DFT results

NaCu3Se2 (space group No. 12) was studied in HSE06, where its net magnetization equals 0.0 μB/atom.

Zr5BN4 (space group No. 87) was studied in r²SCAN, where its net magnetization equals 0.0 μB/atom.

Within r²SCAN+rVV10, Ca2Mg2CuAs3 (space group P63/mmc) is found to have a net magnetization of 0.0 μB/atom.

Within r²SCAN+rVV10, Ba5Ga6O14 (space group No. 36) is found to have a net magnetization of 0.0 μB/atom.

thiospinel MnSc2S4 was studied in r²SCAN, where its net magnetization equals 0.0 μB/atom.

Within r²SCAN+U, NiTiWO6 (space group No. 102) is found to have a net magnetization of 0.0 μB/atom.

delta-SrSiO3 was studied in PBE0, where its net magnetization equals 0.0 μB/atom.

Within r²SCAN, YPd (space group No. 63) is found to have a net magnetization of 0.0 μB/atom.

Within r²SCAN, ordered AgI0.8Cl0.2 (space group No. 160) is found to have a net magnetization of 0.0 μB/atom.

TmBO3 (space group No. 40) was studied in r²SCAN (remark: 4f moments left out), where its net magnetization equals 0.0 μB/atom.

KAsO3 (space group P212121) was studied in r²SCAN, where its net magnetization equals 0.0 μB/atom.

2H-MoSe2 was studied in r²SCAN+rVV10, where its net magnetization equals 0.0 μB/atom.

Sc5Pt4Hg (space group No. 123) was studied in r²SCAN, where its net magnetization equals 0.0 μB/atom.

MgMnO3 ilmenite was studied in r²SCAN+U, where its net magnetization equals 0.6 μB/atom.

Rb3Au4 (space group No. 63) was studied in PBEsol, where its net magnetization equals 0.0 μB/atom.

niggliite (PtSn) was studied in r²SCAN, where its net magnetization equals 0.0 μB/atom.

ordered Ga0.5Al0.5N (space group No. 33) was studied in r²SCAN+rVV10, where its net magnetization equals 0.0 μB/atom.

stannite CuZn2GaS4 was studied in r²SCANh, where its net magnetization equals 0.0 μB/atom.

Within revTPSS, YHg (space group No. 221) is found to have a net magnetization of 0.0 μB/atom.

Within r²SCAN, Mg3Os2P2 (space group C2/m) is found to have a net magnetization of 0.0 μB/atom.

Within r²SCAN, Hg2GeSiP4 (space group No. 82) is found to have a net magnetization of 0.0 μB/atom.

V2O3(SO4)2 (space group No. 15) was studied in r²SCAN+rVV10, where its net magnetization equals 0.0 μB/atom.

CoSbS (space group No. 198) was studied in r²SCAN+rVV10, where its net magnetization equals 0.0 μB/atom.

Hf3Ni3Sb4 (space group I-43d) was studied in r²SCAN+rVV10, where its net magnetization equals 0.0 μB/atom.

Within vdW-DF3-opt2, Ge2Te3 (space group No. 162) is found to have a net magnetization of 0.0 μB/atom.

Cu3BS4 (space group No. 121) was studied in r²SCAN+rVV10, where its net magnetization equals 0.0 μB/atom.

Within r²SCAN, AcSi3 (space group No. 194) is found to have a net magnetization of 0.0 μB/atom.

Within r²SCAN+rVV10, Ca4NdO(BO3)3 (space group Cm) (remark: 4f moments left out) is found to have a net magnetization of 0.0 μB/atom.

Within r²SCAN, Ca2ZrO4 (space group No. 91) is found to have a net magnetization of 0.0 μB/atom.

Within r²SCAN, Sc2ZrO5 (space group Pnma) is found to have a net magnetization of 0.0 μB/atom.

Within r²SCAN, CaNi3 (space group R-3m) (remark: the magnetic order is undecided) is found to have a net magnetization of 0.3 μB/atom.

TcP3 (space group No. 62) was studied in r²SCAN, where its net magnetization equals 0.0 μB/atom.